Calculated properties

Calculations on the initial uptake of HfCl4 after the inhibitor (dimethylamino)trimethylsilane (100 Pa; a full layer wherever it stays) on bare Cu(111) vs. a-HfO$_2$ (6.7 OH/nm²) (gas-phase precursor at a pressure of 10 Pa) with transition-state theory on optB88-vdW//r2SCAN+rVV10 (no better than guessing on published processes) (remark: r2SCAN+rVV10 missed its lab check on sticking probabilities; first steps on ideal surfaces, not a film's selectivity; one patch of a glass that a learned potential made; the limits are for a further step that takes 1 s or no time; this approach missed its lab check on selectivity; uptake on HfO2 may be too high) yield a lower bound on the orders of magnitude by which uptake is faster on Cu(111) than on HfO$_2$ at 150 °C of -8.1, a lower bound on the orders of magnitude by which uptake is faster on Cu(111) than on HfO$_2$ at 250 °C of -9.6, a maximum log10 ratio of uptake rates, Cu(111) over HfO$_2$, at 150 °C (upper bound) of 2.8 and a maximum log10 ratio of uptake rates, Cu(111) over HfO$_2$, at 250 °C (upper bound) of 3.4.